With HISS, we obtain for GaNiZr [No. 189] a density of states N(E) averaged over approximately EF ± 0.4 eV of 0.283 states/eV per atom.
With WC, we obtain for Bi substituting for Ta in TaSi4C5 [P3m1] (1 in 4) a density of states N(E) averaged over approximately EF ± 0.4 eV of 0.184 states/eV per atom.
With DFT-PBEsol, we obtain for the neutral point defect V(In) (site 1 of 2) in In4CuAg [No. 66] (36-atom simulation cell) (remark: doubtful) a density of states N(E) averaged over approximately EF ± 0.4 eV of 0.357 states/eV per atom.
With DFT-HSE06, we obtain for Ga2Mg5Ca [No. 71] a density of states N(E) averaged over approximately EF ± 0.4 eV of 0.321 states/eV per atom.
Calculations on a neutral Ta vacancy in TaNbW2 [Fm-3m] (32-atom cell) with DFT-PBEsol yield a density of states N(E) averaged over approximately EF ± 0.4 eV of 0.730 states/eV per atom.
With DFT-PBEsol, we obtain for the point defect N(O) (3-fold site) in Cu2SrO3 [No. 65] (sublattice concentration 1/18) a density of states N(E) averaged over approximately EF ± 0.4 eV of 0.354 states/eV per atom.
With DFT-PBEsol, we obtain for the point defect Ni(Co) in Co4IrNb [No. 216] (sublattice concentration 1/16) a density of states N(E) averaged over approximately EF ± 0.4 eV of 1.354 states/eV per atom, a spin polarization near the Fermi level of -45.40 %, a total spin moment per cell of 20.27 Bohr magnetons and a largest on-site spin moment of 1.367 Bohr magnetons.
Calculations on the neutral point defect V(Y) (next to 1 Ir and 5 Te) in IrY4Te3 [No. 65] (32-atom simulation cell) with DFT-r2SCAN yield a density of states N(E) averaged over approximately EF ± 0.4 eV of 0.560 states/eV per atom.
Calculations on Al4Ga2AuLa [No. 123] with HSEsol yield a density of states N(E) averaged over approximately EF ± 0.4 eV of 0.201 states/eV per atom, a Hill shear modulus of 43.85 GPa, a modulus of elasticity (Hill average) of 113.9 GPa, a single-crystal elastic constant C11 of 125.8 GPa, a single-crystal elastic constant C12 of 73.31 GPa and a single-crystal elastic constant C13 of 74.82 GPa.
With vdW-DF-cx, we obtain for Cd2RbCsSb2 [No. 99] a density of states N(E) averaged over approximately EF ± 0.4 eV of 0.131 states/eV per atom.
With DFT-r2SCAN, we obtain for the neutral point defect V(Zr) (site 1 of 2) in TaZr2HfN4 [No. 156] (32-atom simulation cell) a density of states N(E) averaged over approximately EF ± 0.4 eV of 0.219 states/eV per atom.
Calculations on a neutral Ca interstitial in Ca2Cu3ZnGe4 [P-4m2] (30-atom cell) with BEEF-vdW yield a density of states N(E) averaged over approximately EF ± 0.4 eV of 0.312 states/eV per atom.
With DFT-PBEsol, we obtain for the point defect B(C) in CuCo3LaC [No. 191] (sublattice concentration 1/6) a density of states N(E) averaged over approximately EF ± 0.4 eV of 0.968 states/eV per atom.
With r2SCAN+rVV10, we obtain for the neutral point defect Nb(i) in W3NbS3Se5 [No. 6] (24-atom simulation cell) (remark: doubtful: the cells may differ in a second way, such as a distortion that only some of them made, so their differences needn't come from the stated change) a density of states N(E) averaged over approximately EF ± 0.4 eV of 0.284 states/eV per atom.
With DFT-r2SCAN, we obtain for a neutral Ni vacancy (next to 8 Ni and 4 Zn) in RuNi6Zn [P4/mmm] (32-atom cell) a density of states N(E) averaged over approximately EF ± 0.4 eV of 1.312 states/eV per atom.
Calculations on Nb3CaO6 [No. 71] with DFT-HSE06 (remark: doubtful: the cell isn't fully relaxed) yield a density of states N(E) averaged over approximately EF ± 0.4 eV of 0.200 states/eV per atom.
With DFT-r2SCAN, we obtain for the point defect Sn(Ta) (site 3 of 3) in Ta5HfC6 [No. 12] (sublattice concentration 1/15) (remark: doubtful) a density of states N(E) averaged over approximately EF ± 0.4 eV of 0.254 states/eV per atom.
With DFT-HSE06, we obtain for a neutral S vacancy (site 1 of 3) in a sheet of Nb2RhS6 (45-atom cell) a density of states N(E) averaged over approximately EF ± 0.4 eV of 0.150 states/eV per atom.
Calculations on the point defect Ni(Cu) in CuHf3 [No. 123] (sublattice concentration 1/8) with BEEF-vdW yield a density of states N(E) averaged over approximately EF ± 0.4 eV of 0.916 states/eV per atom.
With HISS, we obtain for Cu4NiCo7 [No. 156] (remark: doubtful: the run may have ended in a false, metastable or unconverged electronic or spin state) a density of states N(E) averaged over approximately EF ± 0.4 eV of 0.305 states/eV per atom, a spin polarization near the Fermi level of -30.10 % and a largest on-site spin moment of 2.205 Bohr magnetons.
Calculations on InGaSbBi [No. 24] with DFT (LDA) yield a density of states N(E) averaged over approximately EF ± 0.4 eV of 0.102 states/eV per atom.
Calculations on BiAuAs [No. 198] with DFT-r2SCAN yield a density of states N(E) averaged over approximately EF ± 0.4 eV of 0.418 states/eV per atom.
Calculations on a neutral Pd vacancy (next to 8 Pd and 4 Sc) in LaScPd6 [P4/mmm] (32-atom cell) with DFT-HSE06 yield a density of states N(E) averaged over approximately EF ± 0.4 eV of 0.222 states/eV per atom.
With DFT-PBEsol, we obtain for Ti8Pb3SiN4 [R-3m] a density of states N(E) averaged over approximately EF ± 0.4 eV of 0.671 states/eV per atom, a Hill shear modulus of 62.22 GPa, a modulus of elasticity (Hill average) of 163.0 GPa, a single-crystal elastic constant C11 of 259.8 GPa, a single-crystal elastic constant C12 of 99.03 GPa and a single-crystal elastic constant C13 of 80.56 GPa.